Calculated properties

A (100)-oriented surface of Fe₇Si in I4/mmm, no. 139 (film thickness 5.9 Å) was studied in PET-OMat-S (machine-learned potential), where its surface energy equals 2.40 J/m². Within r2SCAN0, Ba₂Ag₂AsSb in P6̄m2, no. 187 (remark: doubtful) is found to have a theoretical widest gap near the Fermi level of 1.240 eV. Au substituting for Ag (14-fold site) in La4PdAg3 in P4/mmm (1 in 12) was studied in LDA (remark: doubtful: it includes the strain energy of another functional's geometry), where its substitution energy equals -1.12 eV. Cd3SSe2 in P3m1 was studied in PBEsol, where its theoretical widest gap near the Fermi level equals 0.476 eV and its theoretical gap between filled and empty levels equals 0.476 eV. Within HSEsol, a (100)-oriented surface of Nb₈V₂Mo in C2/m, no. 12 (film thickness 22.6 Å) is found to have a theoretical band gap of 0.00 eV. Within HISS, a (110)-oriented surface of HfPdCu in I4mm, no. 107 (film thickness 7.1 Å) (remark: doubtful: it includes the strain energy of another functional's geometry) is found to have a surface energy of 1.77 J/m². Sn at the P position (4-fold site) in LiP in P2₁/c, no. 14 (1/32 substitution) was studied in PBEsol (remark: doubtful), where its net spin moment of the cell equals 0.161 μB and its largest spin moment on one atom equals 0.022 μB. A film, in (100) orientation, of BaZrN₂ (thickness t ≈ 10 Å) was studied in vdW-DF3-opt1, where its theoretical band gap equals 1.17 eV. Within TASK, a (100)-oriented surface of Nb₄Pt in C2/m, no. 12 (film thickness 13.2 Å) is found to have a theoretical band gap of 0.00 eV. A film, in (110) orientation, of BaInTaO₅ (≈11-Å-thick layer with the outermost Ba substituted by Ca, indices in the ordered crystal's lattice basis) was studied in HISS, where its theoretical smallest direct gap equals 5.131 eV. A (112̄0)-oriented surface of CaAuAs in P6̄m2, no. 187 (film thickness 19.5 Å) was studied in HSE06, where its work function equals 3.88 eV. Si at the Bi position in GeBi₂Te₄ in R3̄m, no. 166 (1/8 substitution) was studied in SevenNet-l3i5 (machine-learned potential) (remark: doubtful: it includes the strain energy of another functional's geometry), where its substitution energy equals 1.04 eV. Co₅Ge₃ in P6₃/mcm, no. 193 was studied in PBEsol (remark: without LO-TO splitting), where its highest zone-center phonon equals 371 cm⁻¹. A neutral Ag antisite on the Au site in AuAg₂Sn in P4/mmm, no. 123 (supercell size: 32 atoms) was studied in r2SCAN+rVV10+SOC, where its density of states within about 0.4 eV of the Fermi level equals 0.294 states/eV per atom. Within WC, Cd4MgZn3O8 in P1 (remark: doubtful: it includes the strain energy of another functional's geometry) is found to have a formation energy of -1.35 eV per atom. Within PBEsol, Rb₂ZnGe in Cmcm, no. 63 is found to have a hole mass (harmonic mean over directions) of 1.242 m_e, a shear modulus (Hill average) of 7.20 GPa, a Young's modulus (Hill average) of 18.73 GPa, a Poisson's ratio (Hill average) of 0.301 and a longitudinal speed of sound in a polycrystal of 2.571 km/s. A neutral Cu vacancy (site 1 of 2) in Pt₃Cu₄ in R3, no. 146 (supercell size: 28 atoms) was studied in r2SCAN+SOC, where its density of states within about 0.4 eV of the Fermi level equals 0.678 states/eV per atom. Ti at the Nb position (site 4 of 4) in TaNbN₂ in P3m1, no. 156 (doped with 25% titanium) was studied in PBEsol, where its density of states within about 0.4 eV of the Fermi level equals 0.251 states/eV per atom. A neutral interstitial He atom in SrMg₇Al₅ in Cm, no. 8 (supercell size: 26 atoms) was studied in r2SCAN+SOC, where its density of states within about 0.4 eV of the Fermi level equals 0.361 states/eV per atom. Within HSE06, the (11-20) surface of HfNi2As2 in P-3m1 (7.9 Å film) is found to have a theoretical band gap of 0.00 eV. A (100)-oriented surface of RhPt₂B in Pmmn, no. 59 (film thickness 5.6 Å) was studied in HSE06 (remark: doubtful: the cells may differ in a second way, such as a distortion that only some of them made, so their differences needn't come from the stated change), where its work function equals 5.33 eV. Within r2SCAN, the (100) surface of MoCo2Pt in I-4m2 (7.3 Å film) is found to have a surface energy of 2.73 J/m². RuRh₃ in Pm3̄m, no. 221 was studied in MS-PBEl, where its density of states within about 0.4 eV of the Fermi level equals 1.173 states/eV per atom. A (112̄0)-oriented surface of Al₄NP₃ in R3m, no. 160 (film thickness 7.4 Å) was studied in LDA, where its electron affinity equals 4.32 eV. A film, in (110) orientation, of VPt₈ (ca. 12 Å thick, outermost platinum exchanged for palladium) was studied in PBEsol, where its density of states within about 0.2 eV of the Fermi level equals 1.103 states/eV per atom. A neutral interstitial Kr atom in NaZnP in P6₃/mmc, no. 194 (supercell size: 24 atoms) was studied in r2SCAN, where its largest shift of a host atom equals 0.892 Å. Within r2SCAN, a (112̄0)-oriented surface of LiAgC₂ in P6̄m2, no. 187 (film thickness 7.5 Å) is found to have a surface energy of 0.33 J/m². Nb at the Ta position (site 2 of 2) in TaIr in Pmma, no. 51 (doped with 8.33% niobium) was studied in mBEEF, where its density of states within about 0.4 eV of the Fermi level equals 0.748 states/eV per atom. Within PBEsol, Ru substituting for Zr in AlB2-type ZrB2 in P6/mmm (1 in 8) is found to have a substitution energy of 4.04 eV. Within r2SCAN, Ag substituting for Zn in RuCu3Zn4 in P4/mmm (1 in 16) is found to have a substitution energy of 0.73 eV. Within PBEsol, a (110)-oriented surface of Ru₂PtNiAl₄ in P4/mmm, no. 123 (film thickness 6.4 Å) is found to have a work function of 4.89 eV. Within SevenNet-0+D3(BJ) (machine-learned potential), Rb₂HOCl in P2₁/m, no. 11 is found to have a volume of 24.1 Å³ per atom.